At the r²SCAN shifted to the HSE06 gap level, Cr2VSe4 [C2/m] shows a theoretical absorption onset energy minus bandgap of 0.17 eV, a threshold energy for direct absorption of 10 per micrometer of 1.89 eV, a direct optical absorption coefficient α at λ = 589 nm of 23 per μm and a η_max of an ideal 0.5 μm thick solar cell (direct transitions only) of 28.1 %.

At the r²SCAN+U level, Ti2Sn(PO4)3 [No. 167] shows an average Bader charge of Ti of 2.36 e, an average Bader charge of Sn of 1.60 e, an average Bader charge of P of 3.90 e and an average Bader charge of O of -1.50 e.

At the r²SCAN with spin–orbit coupling level, Ac2H2TeSe [No. 164] shows a VB spin splitting of 0.00 meV, a spin-splitting coefficient α_VB of 0.00 eV Å, an energy separation of the spin-split conduction bands of 0.00 meV and a CB spin-splitting coefficient α of 0.00 eV Å.

According to r²SCAN+rVV10, Ca6Bi3O [No. 36] has an oxygen electric field gradient (V_zz) of -0.66 ×10²¹ V/m², a quadrupole asymmetry parameter for oxygen of 0.44, a magnitude of e²qQ/h at the O site of 0.406 MHz and a highest ν_NQR(O) of 0.118 MHz.

At the r2SCAN meta-GGA level, LaCuGa2 [No. 65] shows a stiffness matrix element C44 of 57.3 GPa, a stiffness matrix element C55 of 42.5 GPa and a stiffness matrix element C66 of 62.5 GPa.

At the r²SCAN+rVV10 level, Ba2Pd2Sb [C2/c] shows a formation energy from the elements of -0.85 eV per atom.

According to r²SCAN+rVV10, YBi [P63/mmc] has a nearest-neighbour Y–Bi distance of 3.18 angstrom.

At the r²SCAN+U level, Ag3CuRh2O6 [No. 12] shows an Ag 4d PDOS per atom integrated over occupied states of 9.7, a band center ε_4d − E_F of occupied Ag states of -3.83 eV, a Cu 3d PDOS per atom integrated over occupied states of 9.1, a band center ε_3d − E_F of occupied Cu states of -4.64 eV, a Rh 4d PDOS per atom integrated over occupied states of 7.2 and a band center ε_4d − E_F of occupied Rh states of -2.47 eV.

According to r2SCAN meta-GGA, Rb2CaNpO6 [No. 225] has a theoretical electronic band gap E_g with SOC included of 0.00 eV.

According to r2SCAN meta-GGA, Sc3Pd2CuAl3 [P-62m] has a Sc 3d partial density of states at the Fermi level per eV per Sc atom of 0.80, a Pd 4d partial density of states at the Fermi level per eV per Pd atom of 0.13, a Cu 3d partial density of states at the Fermi level per eV per Cu atom of 0.068 and an Al 3p partial density of states at the Fermi level per eV per Al atom of 0.45.

At the HSE06 hybrid DFT level, C10H10N8 [No. 14] shows a theoretical min. direct gap of 2.15 eV and a theoretical electronic band gap E_g with SOC included of 2.12 eV.

At the r2SCAN meta-GGA level, Ag3Zr2F14 [No. 2] shows a formation energy from the elements of -2.73 eV per atom.